## α-cristobalite SiO2(101) with 4.9 single silanols per nm², C atom (in C6H19HfInN3O2; bonded to 3 H and N; 1.3 Å above the adsorbate-free surface's top heavy atom) of the adsorbed product of the step In-O-H* + Hf(NMe2)4 → In-O-Hf(NMe2)3* + HNMe2 (earlier: InMe3 binds at O-H and loses Me as CH4, then H2O replaces the grafted group's Me with OH, releasing CH4 (twice)), coverage 0.61 per nm²
r2SCAN ΔSCF on r2SCAN+rVV10 geometries results
remark: not checked against measurements; the product may have lower forms
C 1s core-level shift with respect to C bound to 3 H and N in gas-phase Hf(NMe2)4: -0.09 eV
initial-state term of ΔEB(C 1s), referenced to C coordinated to 3 H and N in the free Hf(NMe₂)₄ molecule: 0.59 eV
ΔBE_final-state(C 1s) vs. C bonded to 3 H and N in Hf(NMe2)4(g): -0.68 eV